Calculations on La/Mo co-substituted HfO$_{2}$ (monoclinic, P21/c) with cation fractions of 6.25% and 3.12%, respectively (zero pressure, one Hf$_{29}$La$_{2}$MoO$_{64}$ SQS) with r2SCAN (remark: not checked against measurements) yield an energy relative to the polar Pca21 phase of -38.4 meV per formula unit.
Calculations on a two-atom system of uncharged H and Rh in free space (lowest state found, E(AB) − E(A) − E(B)) with scalar-relativistic PBE0 (remark: not checked against measurements) yield an interaction energy (1.2 Å apart) of -1.226 eV and an interaction energy (1.3 Å apart) of -2.203 eV.
Calculations on SiH4 adsorbed on clean Si$_{0.5}$Ge$_{0.5}$(100)-p(2×2) with buckled dimers (in-plane cell area 1.22 nm², pressure of the gas 10 Pa) with transition-state theory on optB88-vdW//r²SCAN+rVV10 (remark: not checked against measurements; one random arrangement of the alloy) yield a log10 of the equilibrium fractional coverage by the intact molecule, ignoring reactions (250 °C) of -7.4.
Calculations on an inhibitor layer of (dimethylamino)trimethylsilane (bound by SiMe3(NMe2) → SiC5H14N* + H*) on bare CoSi2(111), ending in a Si-Co-Si trilayer (1.10 nm² cell) with rev-vdW-DF2//r²SCAN+rVV10 (remark: r2SCAN+rVV10 missed its lab check on layers' densities and losses) yield a saturation coverage (until sites run out or further molecules gain over 0.6 eV less than the first) of 2.7 molecules per nm².
With PBE0-D3(BJ)//ωB97X-D3(BJ), we obtain for gaseous H3PO3 (name: phosphonic acid) a vertical ionization energy of 11.33 eV.
Calculations on adsorbed TiI₄ on the silicon-terminated (111) surface of C54-phase TiSi₂ already bearing 17.6 titanium adatoms per square nanometer (1.36 nm² cell) with rev-vdW-DF2 (remark: this method missed its lab check on clean surfaces; an adsorbed state may be short-lived; it may split as it lands) yield an adsorption energy (negative if bound) of -6.44 eV.
With rev-vdW-DF2, we obtain for CH$_{3}$CHCHCCH* → CH$_{3}$CCHCCH* + H* on Mo(321) (remark: this method missed its lab check) an activation barrier from the adsorbed reactant of 0.41 eV and an energy of the transition state relative to the gas-phase reactant of -4.21 eV.
With RPBE, we obtain for W at the Mo(110)/TaN(0001) coincidence interface with Ta-terminated WC-type TaN (Γ = 1/1.05 atoms/nm², 15:14 interface supercell, twisted by 0.4°, TaN lattice strained 1.4% and -0.7%) (remark: not checked against measurements; an idealized interface, with no sites tried inside the TaN) a segregation energy from a substitutional site in bulk Mo (negative if bound) (most stable site) of 0.00 eV.
With HSE06 on r²SCAN geometries, we obtain for SiGe (F-43m) at a substitutional Al doping level of 7.3×10²⁰ cm⁻³ (Ge-site dopant fraction x = 3.12%) (ordered alloy, neutral dopants in a periodic supercell, undoped r2SCAN lattice parameters, without SOC) (remark: this method missed its lab check) an optical effective mass (undoped host with as many holes in rigid bands) of 0.323 m_e and a unscreened plasma energy (undoped host with as many holes in rigid bands) of 1.77 eV.
With r²SCAN+rVV10 + harmonic transition-state theory on rescaled rev-vdW-DF2 geometries and vibrations, we obtain for subsurface B migration toward the (111) surface of Rh (absorbed B (up to 2.15 Å deep) to adsorbed, each in its lowest-energy site, 1.8 atoms/nm²) (remark: not checked against measurements; the slab may have a lower magnetic state) a log10 of the rate constant in s⁻¹ (200 °C) of -3.1, a log10 of the rate constant in s⁻¹ (300 °C) of -0.2 and a log10 of the rate constant in s⁻¹ (400 °C) of 1.8.
With HSE06 (partly with r²SCAN force constants) + T-matrix and Boltzmann transport, we obtain for substitutional Ni on the C site in beta-SiC (q = +2, Ni relaxed off-site to a vacancy–interstitial-like geometry, no electron–phonon scattering, defect density 1e20 cm⁻³) (remark: the same calculation in r2SCAN missed its lab check on dopants that give free carriers; from a small supercell, whose images affect the defect strongly) a mean phonon-defect scattering rate from the mass change alone (2 THz) of 0.20 ns⁻¹, a mean phonon-defect scattering rate from the mass change alone (3 THz) of 1.3 ns⁻¹, a mean phonon-defect scattering rate from the mass change alone (4 THz) of 5.4 ns⁻¹, a mean phonon-defect scattering rate from the mass change alone (6 THz) of 75 ns⁻¹, a mean phonon-defect scattering rate from the mass change alone (8 THz) of 120 ns⁻¹ and a mean phonon-defect scattering rate from the mass change alone (12 THz) of 47 ns⁻¹.
Calculations on gaseous SiF2Cl⁺ (singlet, cation of: chlorodifluorosilyl radical) with ωB97X-D3(BJ) yield a harmonic wavenumber (mode 1 of 6 in ascending order) of 235 cm-1, a harmonic wavenumber (mode 2 of 6 in ascending order) of 301 cm-1, a harmonic wavenumber (mode 3 of 6 in ascending order) of 314 cm-1, a harmonic wavenumber (mode 4 of 6 in ascending order) of 639 cm-1, a harmonic wavenumber (mode 5 of 6 in ascending order) of 1039 cm-1 and a harmonic wavenumber (mode 6 of 6 in ascending order) of 1156 cm-1.
Calculations on monoclinic P21/c ZrO$_{2}$ with uncompensated V_O on 3.12% of the O sites (coherent with the polar phase's (001) plane at 0% biaxial strain, in its own energetically preferred orientation, Zr$_{32}$O$_{62}$ simulation cell) with HSE06 on r²SCAN+rVV10 geometries (remark: not checked against measurements) yield a calculated band gap (counting any defect levels) of 1.5 eV.
With ωB97M-V//ωB97X-D3(BJ), we obtain for the gas-phase dissociation AsH(vinyl)⁻ → AsH⁻ + C2H3 (remark: not checked against measurements) a dissociation energy at 0 K of 3.19 eV.
With PBE0-D3(BJ), we obtain for the gas-phase reaction LaCp2(iBu) → LaCp2 + iBu a La-C distance to the leaving ligand in the reactant of 2.485 Å, a total Wiberg-Mayer bond order to the leaving ligand of 0.78, a relaxed force constant of the bond that breaks of 120 N/m, a Bader charge on the leaving ligand in the reactant of -0.58 e and an electronic dissociation energy to unrelaxed fragments of 293 kJ/mol.
Calculations on the reaction Ge-O + H2O → Ge-OH + H-O of one molecule with one Ge-O bond in amorphous phase of GeO$_{2}$ (a single typical 1.75 Å bond between the attacked Ge (bound to 4 O) and the leaving O (bound to 2 Ge, bond angle 122°)) with r²SCAN on r²SCAN+rVV10 geometries (remark: the same calculation in r2SCAN+rVV10 missed its lab check on reaction energies; a learned potential made the glass; the attacked bond doesn't fully break) yield a reaction energy (from the free gas and the empty glass, negative if favourable) of 0.32 eV.
With a collision-limit estimate on PBE0-D3(BJ) with Lindemann falloff, we obtain for the gas-phase reaction Al(acac)(CH3)2 → Al(CH3)2 + acac (acac: acetylacetonate) (remark: not checked against measurements) a log10 of an upper bound on the rate constant in s⁻¹ (300 °C, in 100 Pa of N2) of -29.9.
With r²SCAN+rVV10, we obtain for a restructured amorphous InGaZnO$_{4}$ surface bearing OH groups following uptake of 3.4 HF per nm² (1.16 nm^2 surface supercell) (remark: a rebuilt layer, which a real surface needn't reach; one patch of a glass that a learned potential made) a mean Bader charge before the modification (surface O bonded to 1 H of the added atoms) of -1.28 e, a mean Bader charge after the modification (surface O bonded to 1 H of the added atoms) of -1.30 e, a mean length of the intact back bonds to Ga, In, Zn before the modification (surface O bonded to 1 H of the added atoms) of 1.988 Å and a mean length of the intact back bonds to Ga, In, Zn after the modification (surface O bonded to 1 H of the added atoms) of 2.063 Å.
With PBE0-D3(BJ)/SMD//B3LYP-D4, we obtain for Si–Ge bond cleavage in Si(GeH$_{3}$)$_{2}$(OH)-GeH$_{3}$ (a cluster model of SiGe) by HF in aqueous solution (extra explicit waters: 3, etchant: 1 M, mechanism: associative) (remark: this method missed its lab check; the change with temperature is unreliable; ωB97M-V's barriers for Ge and SiGe are far above those from measured etch rates) a log10 of the Eyring rate per bond in s⁻¹ (80 °C, 1 mol/L of etchant) of -0.2.
Calculations on copper (110) surface, bare before adsorption, with 1.4 × 10¹⁴ S atoms/cm² adsorbed (0.72 nm^2 surface supercell) with r²SCAN+rVV10 yield a number of broken back bonds in the cell of 0.0.
Calculations on an As interstitial defect in diamond (C) (charge state +2, 1 unpaired electron) with PBEsol (remark: from a small supercell, whose images affect the defect strongly) yield a distance from As to C (the 4th nearest C) of 1.78 Å and a stretching force constant between As and C (the 4th nearest C) of 26.3 eV/Å².
Calculations on layered hexagonal (held flat) GaN with Zn on 4.17% of the cation sites and Ta on 2.08% of the cation sites (stress-free, one quasi-random Ga45Zn2TaN48 cell) with HSE06 on r²SCAN+rVV10 geometries (remark: this method missed its lab check) yield a calculated band gap (counting any defect levels) of 2.7 eV.
With rev-vdW-DF2//r²SCAN+rVV10, we obtain for GaCl3 adsorbed on bare β-Ga2O3(010) (coverage 0.73 per nm², intact) (remark: not checked against measurements; counts from the monomer, though the vapour can be largely dimers; the surface is metastable, as it has a lower form; at best metastable, as a reacted form is lower in r2SCAN+rVV10) an adsorption energy (negative if bound) of -2.40 eV.
Calculations on an O atom (neighbours Ga at 1.91 Å (which has 4 O), Zn at 1.97 Å (4 O), Zn at 2.03 Å (4 O), Zn at 2.03 Å (4 O)) in amorphous Ga-Zn-O with Ga:Zn = 1:5 (no defects, quench #1) with r²SCAN ΔSCF (remark: not checked against measurements; a learned potential made the glass) yield a core-level O 1s binding-energy shift (relative to its element's mean in the defect-free film) of 0.30 eV.
Calculations on splitting of chemisorbed SiFI into adsorbed SiF and an iodine adatom on Si-terminated NbSi$_{2}$(10$\bar{1}$2) with optB88-vdW//rev-vdW-DF2 (remark: not checked against measurements) yield a reaction energy (each species adsorbed separately) of -0.87 eV.
Calculations on an inhibitor layer of aniline (bound by aniline + OH* → C6H6N* + H2O) on a-Al$_{2}$O$_{3}$ (7.2 OH/nm²) (simulation cell cross-section 1.11 nm²) with rev-vdW-DF2//r²SCAN+rVV10 (remark: r2SCAN+rVV10 missed its lab check on layers' densities and losses; one patch of a glass that a learned potential made; the full layer is unfavourable at 200 °C and 100 Pa; the slab has a lower form) yield a saturation coverage (until sites run out or further molecules gain over 0.6 eV less than the first) of 4.5 molecules per nm².
Calculations on layered hexagonal AlN (layers constrained to be planar) co-doped with 8.33% Hf on the cation sublattice and 8.33% C on the anion sublattice (zero pressure, one Al$_{44}$Hf$_{4}$C$_{4}$N$_{44}$ SQS) with HSE06 on r²SCAN+rVV10 geometries (remark: not checked against measurements) yield a highest filled level relative to the wurtzite phase's (aligned at the anions) of 0.73 eV and a lowest empty level relative to the wurtzite phase's (aligned at the anions) of 0.28 eV.
With ωB97M-V/SMD//B3LYP-D4, we obtain for the second transition state in the aqueous oxidation of the Si-H bond of Si(OH)3-H by H2O2 (3 further explicit waters, etchant at 1 mol/L, multistep oxidation; at this point: H-O forms, Si-H breaks, O-O breaks and H transfer) a Si-H Wiberg bond order (bond to the leaving group) of 0.52, an intrinsic atomic orbital charge on the central Si of 1.72 e and an intrinsic atomic orbital charge on the leaving H of -0.20 e.
With r²SCAN with semicore states, we obtain for an In atom (bonded to 6 O at 2.05 to 2.34 Å) in In$_{2}$O$_{3}$ (amorphous) (no defects, quench #3) (remark: such values missed their lab check, which had only other elements; a learned potential made the glass) a quadrupole coupling C_Q of ¹¹⁵In of 233 MHz.
With B2GP-PLYP-D3(BJ)//ωB97X-D3(BJ), we obtain for dissociative electron capture by TiCl$_{3}$(OAc) in the gas phase giving TiCl$_{3}$ + OAc⁻ (remark: not checked against measurements) a thermochemical threshold energy at 0 K of 1.05 eV.
Calculations on gaseous SeF6 (name: selenium hexafluoride) with ωB97M-V//ωB97X-D3(BJ) (remark: not checked against measurements) yield an adiabatic ionization energy (the cation is in loosely held pieces) of 14.28 eV.
Calculations on a freestanding (111)-oriented cubic fluorite CeO$_{2}$ (Fm-3m) film 5 cation layers thick (uncovered surfaces) with r²SCAN+rVV10 (remark: the same calculation in HSE06 missed its lab check; the k-mesh can miss a band edge) yield an ionisation energy (from the bulk band edge, mean of both faces) of 6.67 eV.